the reaction CH3CH2OH* → CH2CH2OH* + H* on Ru(0001) precovered with 1.9 (MeCp) per nm², 1.59 nm² cell | harmonic transition-state theory on rev-vdW-DF2 (remark: this method missed its lab check on clean surfaces' barriers) | 200 °C forward rate constant, log10(k/s⁻¹) 3.9 | 300 °C forward rate constant, log10(k/s⁻¹) 5.3 | 400 °C forward rate constant, log10(k/s⁻¹) 6.4 | log10(k$_{rev}$/s⁻¹) at 300 °C, per site at unit coverages 3.8
the reaction MeCpH* → (MeCp)* + H* on Rh(100), MeCpH: 1-methylcyclopentadiene | harmonic transition-state theory on rev-vdW-DF2 (remark: this method missed its lab check on barriers) | 200 °C forward rate constant, log10(k/s⁻¹) 11.9 | 300 °C forward rate constant, log10(k/s⁻¹) 12.0 | 400 °C forward rate constant, log10(k/s⁻¹) 12.2 | log10(k$_{rev}$/s⁻¹) at 300 °C, per site at unit coverages 4.1 | log10 of the reaction probability per gas-surface collision at 300 °C 0.0
elementary step CH$_{3}$CHC* + * → CH$_{2}$CHC* + H* on Ir(100) | harmonic transition-state theory on optB88-vdW//rev-vdW-DF2 (remark: the same calculation in rev-vdW-DF2 missed its lab check on barriers) | 200 °C forward rate constant, log10(k/s⁻¹) 6.1 | 300 °C forward rate constant, log10(k/s⁻¹) 7.2 | 400 °C forward rate constant, log10(k/s⁻¹) 8.0 | log10(k$_{rev}$/s⁻¹) at 300 °C, per site at unit coverages 5.1